Calculations on the complex formed by hafnium-site magnesium and hafnium-site titanium (MgHf–TiHf) in polar orthorhombic hafnium oxide (Pca2₁) (charge -1, spin 1/2, about C1 symmetry, nucleus: O with 3 Hf at 2.05 to 2.15 Å, 2.76 Å from the atom with the most spin) with PBEsol on HSE06 geometries (remark: this charge is never the stable one; the electron may be partly the host's own) yield an isotropic ¹⁷O hyperfine coupling a of -3.69 MHz, an axial ¹⁷O hyperfine coupling b (A∥ = a + 2b) of -4.63 MHz, a quadrupole coupling eQVzz/h of ¹⁷O of 2.02 MHz and a net spin on the atom (in its Voronoi cell) of 0.027 electrons. With PBEsol on HSE06 geometries, we obtain for aluminum-site magnesium (MgAl) in α-alumina (charge +1, spin 1, about C1 symmetry, nucleus: O with 4 Al at 1.88 to 2.04 Å, 7.21 Å from the atom with the most spin) an isotropic ¹⁷O hyperfine coupling a of -6.49 MHz, an axial ¹⁷O hyperfine coupling b (A∥ = a + 2b) of -14.8 MHz, a quadrupole coupling eQVzz/h of ¹⁷O of -1.25 MHz and a net spin on the atom (in its Voronoi cell) of 0.185 electrons.